Task: estimate the r²SCAN with HSE06's shift result for Ta0.77Ti0.16Nb0.07O2.42 glass (remark: a learned potential made the glass).
Answer: theoretical E_Tauc 4.46 eV and refractive index at 633 nm 2.171

Q: What does r²SCAN with HSE06's shift give for SiMgBOxNy glass (Si:Mg:B = 80:13:7, O:N = 21:79) (remark: a learned potential made the glass)?
A: The theoretical E_Tauc is 4.61 eV and the refractive index at 633 nm is 1.924.

Q: What does r²SCAN with HSE06's shift give for amorphous Ge34P11Te35Se20 (remark: a learned potential made the glass; this method failed a lab check: Tauc gap, between like materials)?
A: The theoretical E_Tauc is 0.628 eV.

Task: estimate the r²SCAN with HSE06's shift result for Ta0.55Si0.38Al0.07O2.24 glass (remark: a learned potential made the glass).
Answer: theoretical E_Tauc 5.05 eV and refractive index at 633 nm 1.808

Task: estimate the r²SCAN with HSE06's shift result for Ge0.09Sb0.17Se0.74 glass (remark: a learned potential made the glass; this method failed a lab check: Tauc gap, between like materials).
Answer: theoretical E_Tauc 1.39 eV

Task: estimate the r²SCAN with HSE06's shift result for Si0.81P0.19O2.095 glass (remark: a learned potential made the glass).
Answer: theoretical E_Tauc 7.91 eV and refractive index at 633 nm 1.481

Q: What does r²SCAN with HSE06's shift give for Hf0.31Al0.3Si0.21Y0.18O1.76 glass (remark: a learned potential made the glass)?
A: The theoretical E_Tauc is 5.89 eV and the refractive index at 633 nm is 1.822.

Q: What does r²SCAN with HSE06's shift give for Zr0.6La0.18Nb0.13Ta0.09O2.02 glass (remark: a learned potential made the glass)?
A: The theoretical E_Tauc is 4.64 eV and the refractive index at 633 nm is 2.167.

Task: estimate the r²SCAN with HSE06's shift result for In0.12Ge0.4Se0.48 glass (remark: a learned potential made the glass; this method failed a lab check: Tauc gap, between like materials).
Answer: theoretical E_Tauc 0.495 eV

Task: estimate the r²SCAN with HSE06's shift result for Al0.63Y0.16Si0.14Hf0.07O1.605 glass (remark: a learned potential made the glass).
Answer: theoretical E_Tauc 6.09 eV and refractive index at 633 nm 1.730

Task: estimate the r²SCAN with HSE06's shift result for Ga0.12Ge0.25Se0.63 glass (remark: a learned potential made the glass; this method failed a lab check: Tauc gap, between like materials).
Answer: theoretical E_Tauc 1.50 eV

Task: estimate the r²SCAN with HSE06's shift result for Ge0.21Sb0.25Se0.16S0.38 glass (remark: a learned potential made the glass; this method failed a lab check: Tauc gap, between like materials).
Answer: theoretical E_Tauc 1.17 eV

Task: estimate the r²SCAN with HSE06's shift result for Sb0.33Te0.67 glass (remark: a learned potential made the glass; this method failed a lab check: Tauc gap, between like materials).
Answer: theoretical E_Tauc 0.587 eV

Q: What does r²SCAN with HSE06's shift give for Ge0.25Si0.08Se0.33S0.34 glass (remark: a learned potential made the glass; this method failed a lab check: Tauc gap, between like materials)?
A: The theoretical E_Tauc is 1.76 eV.

Task: estimate the r²SCAN with HSE06's shift result for Hf0.62Zr0.2Si0.18O2 glass (remark: a learned potential made the glass).
Answer: theoretical E_Tauc 5.44 eV and refractive index at 633 nm 2.000

Q: What does r²SCAN with HSE06's shift give for Zr0.47Al0.31Hf0.11Y0.11O1.79 glass (remark: a learned potential made the glass)?
A: The theoretical E_Tauc is 5.41 eV and the refractive index at 633 nm is 2.015.

Q: What does r²SCAN with HSE06's shift give for Si0.5Na0.35Li0.15O1.25 glass (remark: a learned potential made the glass)?
A: The theoretical E_Tauc is 5.55 eV and the refractive index at 633 nm is 1.494.

Q: What does r²SCAN with HSE06's shift give for Al0.78Hf0.14Y0.08O1.57 glass (remark: a learned potential made the glass)?
A: The theoretical E_Tauc is 5.95 eV and the refractive index at 633 nm is 1.781.

Task: estimate the r²SCAN with HSE06's shift result for Ga0.19Ag0.05Ge0.42Se0.34 glass (remark: a learned potential made the glass; this method failed a lab check: Tauc gap, between like materials).
Answer: theoretical E_Tauc 0.483 eV

Task: estimate the r²SCAN with HSE06's shift result for Y0.86Hf0.14O1.57 glass (remark: a learned potential made the glass).
Answer: theoretical E_Tauc 5.37 eV and refractive index at 633 nm 1.994

Q: What does r²SCAN with HSE06's shift give for Al0.52Zr0.48O1.74 glass (remark: a learned potential made the glass)?
A: The theoretical E_Tauc is 5.28 eV and the refractive index at 633 nm is 1.974.

Task: estimate the r²SCAN with HSE06's shift result for SiBYAlOxNy glass (Si:B:Y:Al = 62:17:11:10, O:N = 80:20) (remark: a learned potential made the glass).
Answer: theoretical E_Tauc 5.55 eV and refractive index at 633 nm 1.661

Task: estimate the r²SCAN with HSE06's shift result for amorphous Si58B21Ca21 oxynitride with 29% N (remark: a learned potential made the glass).
Answer: theoretical E_Tauc 5.64 eV and refractive index at 633 nm 1.692

Task: estimate the r²SCAN with HSE06's shift result for Si0.42Al0.34Sr0.24O1.59 glass (remark: a learned potential made the glass).
Answer: theoretical E_Tauc 6.20 eV and refractive index at 633 nm 1.584